Formula & Case & Theory & Remark & Arrhenius desorption energy E_des of the gaseous product, T = 250 °C [eV] & log10 of the pre-exponential factor for product desorption in s⁻¹ at 250 °C & Decadic logarithm of the rate constant for release of the gaseous product from the surface in s⁻¹ at 250 °C \\
\hline
amorphous HfO2 with 6.7 OH/nm² & reaction O-H* + Hf(OiPr)4 → O-Hf(OiPr)3* + iPrOH (Hf(OiPr)4 = tetraisopropoxohafnium) at a full inhibitor layer of bis(dimethylamino)dimethylsilane (bound by SiMe2(NMe2)2 + H* → SiC4H12N* + C2H7N; 1.7 per nm²), 1.19 nm² supercell, gas pressure 10 Pa & transition-state theory on r2SCAN+rVV10 & not checked against measurements; a surface atom is drawn up, over an unknown barrier; one patch of a glass that a learned potential made; with estimated vibrations & 0.73 & 17.4 & 10.4 \\